| Compound | Symmetry | Case | Method | Remark | Result |
|---|---|---|---|---|---|
| Nb substituting for one Al atom at a depth of 2.9 Å in Al-terminated NiAl(100) | - | - | rev-vdW-DF2 | - | vertical position of Nb above the clean surface's outermost atoms -2.80 Å; Nb offset from the lattice site 0.06 Å; shortest Nb–Ni distance 2.54 Å; shortest Nb–Al distance 2.90 Å; Nb Bader charge 0.94 e; Δr_max (host atoms) 0.14 Å |
| rocksalt-structured ZnO with substitutional Y (8.33% of cation sites) and charge-compensating cation vacancies (4.17% of cation sites) | - | fully relaxed Zn42Y4O48 supercell, one special quasi-random structure | HSE06 on r2SCAN+rVV10 geometries | this method missed its lab check | computed energy band gap (counting any defect levels) 3.05 eV |
| the reaction Mo(CH2CHCH2)Cp(CO)2* + O* → MoCp(CO)2* + CH2CH(CH2)O* on Mo(321) precovered with 10.8 O per nm² | - | 1.67 nm² cell | RPBE//rev-vdW-DF2 | an adsorbed state may be short-lived; it may split as it lands; the barrier may be far too high, as the path may not begin at the reactant's lowest pose; the surface itself rearranges; the program warned about an electronic state; the layer rearranges into a higher form than its reference, and a lower one may exist; the path's real top is probably higher; only an estimate, as no saddle converged; further bonds break past the saddle | transition-state energy relative to the separately adsorbed reactants 5.39 eV |
| corundum (Al2O3) | - | zirconium–zirconium complex (Zr(Al)–Zr(Al)), charge -1, spin 1/2, about Ci symmetry, nucleus: Zr with 6 O at 2.07 to 2.23 Å, part of the defect and with the most spin, mean of 2 alike | DD-PBE0 on HSE06 geometries | hardly checked against measurements for such a metal; the orbital term is left out, and may be large; the isotropic part lacks core polarization | ⁹¹Zr dipolar hyperfine term T (A∥ = a_iso + 2T) 10.8 MHz |
| transition state of the gas-phase protolysis MoH2(EtCp)2 + N2H4 → MoH2(NH2NH)(EtCp) + EtCpH | - | singlet path; EtCpH: 1-ethylcyclopentadiene | ωB97X-D3(BJ) | - | Mo···C separation in the bond undergoing cleavage 2.82 Å; breaking-bond Mo-C MBO 0.39; H···N separation in the bond undergoing cleavage 1.37 Å; breaking-bond H-N MBO 0.33; d(Mo–N) of the forming bond 2.06 Å; forming-bond Mo-N Mayer BO 1.12 |
| rhombohedral LaAlO3 | R-3c | vanadium (V, which isn't a vacancy) on Al's site, net spin 1 μB at charge +1 and 2 μB at charge 0 | r2SCAN meta-GGA | this method missed its lab check | (+/0) defect level above the top of the valence band 2.27 eV; (+/0) defect level below the bottom of the conduction band 2.12 eV |
| NO adsorbed on the η2-phase CuAl (001) surface, Al/Cu-terminated, in the b < c < a cell setting | - | cell cross-section 1.23 nm^2 | RPBE//rev-vdW-DF2 | not checked against measurements; the surface itself rearranges; at best metastable in rev-vdW-DF2 | mean adsorption energy per adsorbate at 5.7 per nm² (negative values mean binding) -1.76 eV |
| gaseous propane (C3H8) | - | C atom (bonded to 2 H and 2 C), isolated gas-phase molecule | CCSD(T) with a fixed core hole on r2SCAN+rVV10 geometries | - | carbon 1s core-electron binding energy shift (ΔCEBE) from C bonded to 4 H in gaseous CH4 -0.22 eV |
| InP (F-43m) with Hg on 6.25% of the In sites (1.2×10²¹ cm⁻³) | - | periodic array of neutral dopants, at the undoped r2SCAN+rVV10 lattice, no spin-orbit coupling | HSE06 on r2SCAN geometries | not checked against measurements | rigid-band Fermi energy measured downward from the valence band edge of the dopant-free host at matched hole density 0.284 eV; rigid-band DOS at E_F of the host at the same p-type carrier concentration 6.8e+21 per eV per cm³ |
| (OH + H)/Si(100)-(2×1) (one pair per dimer, all OH on one side of the row) | - | Cl atom (in Cl2P; bonded to P; one of 2 alike) of reacted PCl3 (split into Cl2P (on Si) and Cl (on Si)), surface coverage 0.85 nm⁻² | r2SCAN+rVV10 | the surface is metastable, as it has a lower form; other products may be lower | Cl–P bond length 2.08 Å; z coordinate relative to the highest non-hydrogen atom of the slab without adsorbate 1.3 Å |
| HfZrO4 | Pc | scandium–tantalum complex (Sc(Hf)–Ta(Hf)), polar orthorhombic phase, Hf and Zr in alternate (001) planes, charge -1, spin 1/2, about C1 symmetry, nucleus: Zr with 7 O at 2.04 to 2.26 Å, 3.44 Å from the atom with the most spin | r2SCAN on HSE06 geometries | - | Voronoi spin population of the atom 0.016 electrons |
| thermal ALD of CoSi2 on Co/Si-terminated CoSi2(110) from Co2(CO)8, then SiCl4, then H2 | - | doses: 10 Pa for 2 s then 100 Pa for 10 s then 100 Pa for 10 s, with 5 s purges | a mean-field microkinetic model on rev-vdW-DF2 (worse than guessing on published processes) | this model missed its lab check; growth from the precursor alone may be false; the model has no sink for the precursor's carbon, so any that stays limits growth; no growth of CoSi2; that may be false, as this functional puts deposition too far uphill | net Co deposition per ALD cycle at 100 °C 0.00 atoms/nm²; net Si deposition per ALD cycle at 100 °C 0.00 atoms/nm²; net Co deposition per ALD cycle at 200 °C 0.13 atoms/nm²; net Si deposition per ALD cycle at 200 °C 0.00 atoms/nm² |
| reaction HI* → H* + I* on Ru(0001) precovered with 1.9 (MeCp) per nm² | - | cell cross-section 1.59 nm^2 | RPBE//rev-vdW-DF2 | the clean surface's value is doubtful; the clean surface's cell may differ in width | transition-state destabilization relative to the clean surface, both energies referenced to the gas (positive = less stable) 0.33 eV |
| TaSi2 | P6222 | freestanding [0001]-oriented nanowire, 0.47 nm in diameter,, longitudinal transport at 300 K, one 8-atom Ta3Si5 unit per period | r2SCAN meta-GGA | not checked against measurements; very sensitive to the Fermi level; another spin state competes | ballistic conductance 1.83 G₀; area-normalized ballistic conductance 0.804 ×10¹⁵ S/m²; area-normalized ballistic conductance relative to bulk 2.41; CRTA conductivity divided by the bulk value at identical τ 1.56 |
| amorphous GaF3 | - | reaction Ga(HCOO)* + 2 F* → Ga vacancy + GaF2(HCOO)(g) at a top Ga atom (originally bonded to 5 F), 1.39 nm² cell | rev-vdW-DF2//r2SCAN+rVV10 | not checked against measurements; one site of one small amorphous model | energy required for desorption of the etch product 2.38 eV |
| bare Ir(111) surface | - | C atom (bonded to 3 H and C; one of 3 alike) of intact adsorbed dicobalt hexacarbonyl tert-butylacetylene, surface coverage 0.63 nm⁻² | r2SCAN on r2SCAN+rVV10 geometries | partly dissociated, with a bond stretched by over 18%; at best metastable, as a reacted form is lower | Bader charge on C in the ground state -0.04 e; Bader charge of C with the core hole (hole charge included) -1.09 e; number of electrons gained by the adsorbate on core-hole formation from Bader analysis, which overestimates the charge transfer 0.61; range of initial-state C 1s core-level shifts among like atoms (max − min) 0.17 eV |
| wurtzite-type AlN with zinc substituted on 16.7% and hafnium on 16.7% of the cation sites | - | (0001) thin film, in-plane biaxial strain -2%, one Al32Zn8Hf8N48 quasirandom supercell, homogeneous ferroelectric switching along the path through the planar h-BN-like configuration | DFT (PBEsol) | the same calculation in r2SCAN+rVV10 missed its lab check; real films switch at far lower fields | intrinsic coercive field from the maximum slope of the switching path, forward 34.1 MV/cm; theoretical intrinsic coercivity from the steepest slope of the polarization-reversal path, backward 34.3 MV/cm |
| amorphous Ga-Zn oxide (Ga:Zn = 5:1) | - | O atom (bonded to 3 Ga and 1 Zn; 3.39 Å from the defect) at an O vacancy (charge 0; the missing O was bonded to 3 Ga; nearest metals Ga at 1.6 Å, Ga at 1.7 Å, Ga at 2.1 Å, Zn at 2.8 Å and Ga at 3.0 Å) | r2SCAN meta-GGA | not checked against measurements; a learned potential made the glass; with the core hole its sign may differ | initial-state ΔBE(O 1s) vs. the O mean in the defect-free film -0.13 eV; initial-state oxygen 1s core-electron binding energy minus that of the same atom without the defect 0.03 eV |
| the reaction Al(CH3)F2* → Al(CH3)F* + F* on Pt(111) | - | - | rev-vdW-DF2 | - | length of the breaking Al-F bond in the transition state 3.00 Å; absolute value of the transition-state imaginary frequency, frozen slab 37 cm-1; net Bader charge of the adsorbate at the transition state 0.73 e; E_ZPE(TS) − E_ZPE(IS) -0.02 eV |
| clean GaN(10-10) surface | - | Sn atom (bonded to 4 N, and to N of the surface) of intact adsorbed Sn(NMe2)4, surface coverage 1.01 nm⁻² | PBEsol ΔSCF on r2SCAN+rVV10 geometries | its lab check passed, but had no case like this; its calibration, in a metal, may not carry over | binding energy E_b of the tin 3d5/2 level with respect to the vacuum level of the surface without adsorbates (calibrated to one measured line) 491.29 eV |
| gas-phase insertion reaction of GeH2 with SiH(CH3)3 giving CH3Si(CH3)2GeH3 | - | - | CCSD(T)//ωB97X-D3(BJ) | - | H(products) − H(reactants) at 298 K -178.1 kJ/mol |
| SiGe (F-43m) with Se on 3.12% of the Ge sites (7.3×10²⁰ cm⁻³) | - | ordered alloy, periodic array of neutral dopants, at the undoped r2SCAN lattice, no spin-orbit coupling | r2SCAN meta-GGA | not checked against measurements; its carriers are neither clearly free nor bound | computed ⟨E⟩ − E_v of the impurity band in the bandgap 0.76 eV; computed lower edge of the in-gap impurity band relative to the VBM 0.28 eV; computed energy above the VBM of the top of the impurity band in the bandgap 0.95 eV; occupancy of the in-gap impurity band 91 %; Se character of the in-gap impurity band 13 %; contribution from the neighbours of Se to the impurity band in the band gap 36 % |
| monoclinic ZrO2 | P21/c | Te on O's site, charge +1, spin 1/2, on the O site with 3 Zr at a mean 2.09 Å, about C1 symmetry, nucleus: O with 3 Zr at 2.05 to 2.31 Å, 2.64 Å from the atom with the most spin | HSE06 hybrid DFT | this charge is never the stable one | p-orbital spin population in the atom's PAW sphere 0.074 electrons |
| bare p(2×2) buckled-dimer (100) surface of germanium modified by adding 1.6 chlorine atoms per square nanometer | - | recoil ejection of Cl from the surface, topmost Cl, bonded to 1 surface Ge atom, initial velocity along the outward normal, 1.28 nm² supercell, T = 0 K | r2SCAN molecular dynamics | this method missed its lab check on differences between elements' cohesive energies | E_th for recoil ejection 3.92 eV; threshold recoil energy normalized to the frozen-atom removal energy 1.08 |